First-principles data

Task: estimate the DFT-PBE result for VNiSi in F-43m (remark: doubtful).
Answer: electronic DOS in a window of about ±0.4 eV centered on the Fermi energy 0.986 states/eV per atom and DOS spin polarization near EF 70.95 %

Q: What does SCAN give for the (11-20) surface plane of Mg2PBr in R3m (8.5 Å film)?
A: The IP is 5.43 eV.

Task: estimate the GFN1-xTB (tight binding) result for a nanosheet of Pt3S3TeSe2.
Answer: computed energy gap 1.15 eV

Q: What does DFT-PBEsol give for the (11-20) surface of Si2CGe in R3m (6.7 Å film)?
A: The surface energy γ is 0.74 J/m2.